First-principles data

formula  symmetry  system  method  remark  result
clean amorphous HfO2 surface  -  surface Hf atom (bonded to 5 O, and to Cl of the adsorbate; 1.7 Å below the adsorbate-free surface's top heavy atom) beside reacted HfCl4 (split into Cl3Hf (on Hf and O) and Cl (on Hf)), adsorption density 0.84 nm⁻²  PBEsol ΔSCF on r2SCAN+rVV10 geometries  its lab check passed, but had no case like this; one small patch, and a learned potential made the glass; other products may be lower; less sure for a transition metal in a compound  core-level Hf 4f7/2 binding-energy shift (relative to the substrate's own line) 0.24 eV
interstitial O in amorphous In-Ga oxide (In:Ga = 1:2)  -  mean over sites  HISS + transition-state theory with r2SCAN prefactors  a learned potential made the glass; not checked against measurements; it may sooner change its charge at most sites; a lower hop is often missed  log10 of the lowest-barrier hop's rate per second (charge 0, the O-O bond passes to another pair of O, at 100 °C) -11.6; log10 of the lowest-barrier hop's rate per second (charge 0, the O-O bond passes to another pair of O, at 250 °C) -4.5; log10 of the lowest-barrier hop's rate per second (charge 0, the O-O bond passes to another pair of O, at 400 °C) -0.5
amorphous gallium zinc oxide with an atomic Ga:Zn ratio of 2:1  -  Ga atom (bonded to 4 O; 3.91 Å from the defect) at an O vacancy (charge 0; the missing O was bonded to 2 Ga and 1 Zn; nearest metals Ga at 1.7 Å, Zn at 1.7 Å, Ga at 2.4 Å, Ga at 3.2 Å and Ga at 3.5 Å)  r2SCAN meta-GGA  such values missed their lab check; a learned potential made the glass  quadrupole coupling C_Q of ⁷¹Ga 24.1 MHz; field-gradient asymmetry η 0.49
amorphous In-Zn oxide (In:Zn = 1:1)  -  O atom (bonded to 2 In and 1 Zn; to 3 In and 1 Zn without the defect; 3.65 Å from the defect) at interstitial H (charge +1; as a hydroxyl; nearest metals Zn at 2.5 Å, Zn at 2.6 Å, Zn at 2.6 Å, In at 2.6 Å and In at 2.8 Å)  HSE06 on r2SCAN geometries  such values missed their lab check; a learned potential made the glass  quadrupole coupling C_Q of ¹⁷O 5.57 MHz
NH2- and NH-covered beta-phase Si3N4(10-10) (4.5 and 4.5 per nm², respectively)  -  Al atom (bonded to 3 C, and to N of the surface) of intact adsorbed AlMe3, adsorption density 0.76 nm⁻²  r2SCAN ΔSCF on r2SCAN+rVV10 geometries  not checked against measurements  core-level Al 2p3/2 binding-energy shift (relative to Al bonded to 3 C in gaseous AlMe3) -2.81 eV; initial-state part of the Al 2p3/2 shift (relative to Al bonded to 3 C in gaseous AlMe3) -1.51 eV; final-state (screening) part of the Al 2p3/2 shift (relative to Al bonded to 3 C in gaseous AlMe3) -1.30 eV
cubic calcium fluoride  Fm-3m, #225  (La_{Ca} + O_{F}) complex, C3v-symmetric defect, net charge 0  HSE06 at r2SCAN's lattice  -  bond length O-La (at the defect) 2.171 Å
α-cristobalite SiO2(101) with 4.9 single silanols per nm²  -  band of the O-H stretch of weakly hydrogen-bonded OH bonded to Si (the lower in wavenumber of 2 such; one mode per cell) at the reacting site after the step O-SiMe3* + AlMe3 → O-AlMe2* + SiMe4 (earlier: SiMe3(NMe2) binds at O-H and loses NMe2 as HNMe2), 1.6 nm² cell  rev-vdW-DF2  such values missed their lab check in r2SCAN+rVV10; the product may have lower forms  harmonic wavenumber 3601 cm-1
Zr_Ga-doped α-Ga2O3 (R-3c) at 3.12% Ga-site occupancy (1.3×10^21 cm^-3)  -  neutral dopants arranged periodically, fixed undoped r2SCAN cell, without spin-orbit interaction  r2SCAN meta-GGA  not checked against measurements  Fermi level above the conduction band edge (undoped host with as many electrons in rigid bands) 1.280 eV; density of states at the Fermi level (undoped host with as many electrons in rigid bands) 2e+21 per eV per cm³
ZnO  P63mc  wurtzite structure, under a constant hydrostatic tension of 2 GPa, in tension along [0001], other stresses relaxed, stress and strain counted from the hydrostatic state  r2SCAN meta-GGA  -  lowest phonon frequency (over a small supercell's wavevectors without the translations, negative if imaginary, at 15% tensile strain) 2.15 THz
reaction MoH(Cp)* → Mo(Cp)* + H* on Mo/Si-terminated tetragonal MoSi2(110)  -  -  r2SCAN+rVV10//rev-vdW-DF2  this method puts whole depositions too far uphill  reaction energy (each species adsorbed separately) 0.91 eV
monoclinic zirconia  -  (Cl_{O} + Sr_{Zr}) complex, charge -1, on the O site with 3 Zr at 2.05 to 2.16 Å, atom: Cl with 4 Zr at 2.45 to 3.27 Å, 9 O at 2.60 to 3.02 Å and 1 Sr at 2.75 Å, part of the defect  HSE06 ΔSCF on r2SCAN geometries  such values missed their lab check, which had only other elements  core-level Cl 2p binding-energy shift (relative to Cl on O's site at charge +1) -0.60 eV
reaction Si2Cl6* → 2 SiCl3* on Si-terminated CoSi2(111) precovered with 3.4 acac per nm²  -  1.49 nm² cell, acac: acetylacetonate  harmonic transition-state theory on rev-vdW-DF2  this method missed its lab check on clean surfaces' barriers; the surface itself rearranges; the layer rearranges into a lower form than its reference; the layer has a lower arrangement that the search missed; counts from the reactant's rearranged layer; the top may be too high, as its layer is in a higher form than the reactant's; the barrier may be too low, as DFT didn't follow the whole path; may be too fast, as any rise to the separated fragments isn't counted  log10 of the forward rate constant in s⁻¹ (200 °C) -1.4; log10 of the forward rate constant in s⁻¹ (300 °C) 1.3; log10 of the forward rate constant in s⁻¹ (400 °C) 3.2
amorphous In-Ga-Zn oxide (In:Ga:Zn = 3:1:2)  -  In atom (bonded to 6 O; 3.84 Å from the defect) at an O vacancy (charge 0; the missing O was bonded to 1 In and 2 Zn; nearest metals Zn at 1.7 Å, Zn at 1.8 Å, In at 1.8 Å, In at 3.2 Å and Ga at 3.5 Å)  LAK on r2SCAN geometries  such values missed their lab check, which had only other elements; a learned potential made the glass  quadrupole coupling C_Q of ¹¹⁵In -215 MHz
a-InGaZnO (In:Ga:Zn = 1:3:2)  -  O atom (bonded to 2 Ga and 2 Zn; to 2 Ga and 1 Zn without the defect; 3.23 Å from the defect) at an O vacancy holding two H (charge 0; as two H on metals; the missing O was bonded to 1 Ga and 3 Zn; nearest metals Zn at 1.7 Å, Zn at 2.0 Å, Ga at 2.3 Å, Zn at 2.9 Å and Ga at 3.2 Å)  r2SCAN meta-GGA  not checked against measurements; a learned potential made the glass; with the core hole its sign may differ  initial-state O 1s binding-energy shift (relative to its element's mean in the defect-free film) 0.42 eV; initial-state O 1s binding-energy shift (relative to the same atom without the defect) 0.55 eV
the gas-phase dissociative electron attachment e⁻ + PtCl2(PMe3) → PtCl(PMe3)⁻ + Cl  -  -  B2GP-PLYP-D3(BJ)//ωB97X-D3(BJ)  not checked against measurements  thermochemical threshold energy at 0 K 0.98 eV
borosilicate glass with four B to 15 Si (modelled as Si30B8O72)  -  one NH3 molecule, at one cell's lowest site, centred 2.13 Å from the nearest atom of the undisturbed glass, closest contact N to B 1.66 Å, at rest  r2SCAN+rVV10  the glass is a bond-switching model  harmonic wavenumber of the guest with the glass held still (highest mode) 3510 cm-1; harmonic wavenumber of the guest with the glass held still (2nd highest mode) 3490 cm-1; harmonic wavenumber of the guest with the glass held still (3rd highest mode) 3390 cm-1; harmonic wavenumber of the guest with the glass held still (4th highest mode) 1640 cm-1; harmonic wavenumber of the guest with the glass held still (5th highest mode) 1620 cm-1; harmonic wavenumber of the guest with the glass held still (6th highest mode) 1350 cm-1